DFT results

* a-In-Ga-O (cation ratio In:Ga = 2:1), O atom (bonded to 3 In and 1 Ga at 1.90 to 2.26 Å), quenched, defect-free, sample ID 6: r²SCAN (remark: such values missed their lab check; a learned potential made the glass) ¹⁷O quadrupole coupling C_Q (eQV_zz/h) 1.96 MHz, quadrupolar asymmetry parameter ηQ 0.67
* amorphous In-Ga oxide (In:Ga = 1:5), O atom (bonded to 1 In and 2 Ga; 2.80 Å from the defect) at an O vacancy with two H 4.0 and 5.8 Å away (charge +2; as one H on metal and a hydroxyl; the missing O was bonded to 3 Ga; the metals nearest to the vacant site are Ga at 2.1 Å, Ga at 2.2 Å, Ga at 2.6 Å, Ga at 2.8 Å and Ga at 3.0 Å): LAK on r2SCAN geometries (remark: such values missed their lab check; a learned potential made the glass; includes a lasting rearrangement of the glass) ¹⁷O quadrupole coupling C_Q (eQV_zz/h) 5.67 MHz
* amorphous oxide with a metal composition of In:Ga:Zn = 3:2:1, O atom (bonded to 2 Ga and 1 Zn; 3.85 Å from the defect) at an O vacancy with one H 2.9 Å away (charge -1; as H on metal; the missing O was bonded to 1 In, 1 Ga and 2 Zn; the metals nearest to the vacant site are Ga at 1.7 Å, In at 1.9 Å, Zn at 2.2 Å, Zn at 2.3 Å and In at 3.6 Å): r²SCAN (remark: such values missed their lab check; a learned potential made the glass; it may ionize in a larger cell; metals trap two of the electrons, and in HSE06 such forms are almost never as stable as charge +1) ¹⁷O quadrupole coupling C_Q (eQV_zz/h) 5.77 MHz, quadrupolar asymmetry parameter ηQ 0.65
* a-Ga-Zn-O (cation ratio Ga:Zn = 2:1), O atom (bonded to 2 Ga and 1 Zn at 1.81 to 2.01 Å), quenched, defect-free, sample ID 3: r²SCAN (remark: such values missed their lab check; a learned potential made the glass) ¹⁷O quadrupole coupling C_Q (eQV_zz/h) 5.57 MHz, quadrupolar asymmetry parameter ηQ 0.38
* amorphous Ga₂O₃, O atom (bonded to 3 Ga; 3.80 Å from the defect) at interstitial H (charge -1; as a hydroxyl; nearest metals Ga at 2.4 Å, Ga at 2.5 Å, Ga at 2.7 Å, Ga at 2.9 Å and Ga at 3.2 Å): HSE06 on r2SCAN geometries (remark: such values missed their lab check; a learned potential made the glass; metals trap two of the electrons; includes a lasting rearrangement of the glass) ¹⁷O quadrupole coupling C_Q (eQV_zz/h) 5.24 MHz
* a-In-Ga-O (cation ratio In:Ga = 1:2), O atom (bonded to 1 In and 2 Ga at 1.83 to 2.36 Å), quenched, defect-free, sample ID 3: r²SCAN (remark: such values missed their lab check; a learned potential made the glass) ¹⁷O quadrupole coupling C_Q (eQV_zz/h) 5.19 MHz, quadrupolar asymmetry parameter ηQ 0.68
* a-Ga-Zn-O (cation ratio Ga:Zn = 5:1), O atom (bonded to 2 Ga and 1 Zn at 1.85 to 2.00 Å) (the lower in coupling of 2 such), quenched, defect-free, sample ID 7: r²SCAN (remark: such values missed their lab check; a learned potential made the glass) ¹⁷O quadrupole coupling C_Q (eQV_zz/h) 5.16 MHz, quadrupolar asymmetry parameter ηQ 0.29